Calculated properties

| compound | space group | system | theory | remark | change in work of separation per B solute atom vs. the undoped crystal, without surface relaxation [eV] | σ_max of the rigid traction–separation curve (estimated at the r²SCAN peak position) [GPa] | relative change in peak traction compared with the pure crystal, estimated at the r2SCAN peak opening [%] |
|---|---|---|---|---|---|---|---|
| Mo | Im-3m | cleavage through a sheet of interstitial B in the (100) plane, 2.52 B atoms/nm² (1 per 4 primitive surface cells), charge-neutral supercell, cleaved between atomic layers 1.58 Å apart | RPBE on rescaled r²SCAN geometries | not checked against measurements; may be of another magnetic state | -1.46 | 35.3 | -4.9 |
| TaN | P-6m2 | cleavage through a sheet of B on N sites in the (10-10) plane, WC structure type, 2.95 B/nm² = 1 per 4 primitive 2D cells, no net cell charge, interplanar spacing at the cut 1.70 Å, terminations N and Ta on the two faces | RPBE on rescaled r²SCAN geometries | not checked against measurements; may be of another magnetic state; the guest affects this cut only indirectly | -1.38 | 45.7 | -17.5 |